Ir3PdSn4 (P2/m)
functional: r²SCAN
density of states at the Fermi energy: 0.40 per eV per atom

ordered NiSn0.5Ge0.5 (P-6m2)
functional: r²SCAN
density of states at the Fermi energy: 0.48 per eV per atom

B4 Nb1 Ta2 (Immm)
functional: r²SCAN
density of states at the Fermi energy: 0.25 per eV per atom

Ni2 Se4 V1 (P-42m)
functional: r2SCAN+rVV10
density of states at the Fermi energy: 0.12 per eV per atom

Mn1 Na2 Se4 V1 (P2/m)
functional: r²SCAN
density of states at the Fermi energy: 0.34 per eV per atom

B1 Rh2 Y1 (P6222)
functional: r²SCAN
density of states at the Fermi energy: 0.50 per eV per atom

YHfSi (P4/nmm)
functional: r²SCAN
density of states at the Fermi energy: 0.59 per eV per atom

Ni9 Sb2 Zr1 (P4/mmm)
functional: r²SCAN
density of states at the Fermi energy: 0.62 per eV per atom